## Pb$_{2}$Sc$_{2}$S$_{3}$Po$_{2}$ (P$\bar{3}$m1)
r2SCAN+rVV10 results
bulk modulus: 38 GPa

## RhInCu2 (Pmm2), on the lattice of RhAgCu2
PET-OMAD-S (machine-learned potential) results
bulk modulus: 202 GPa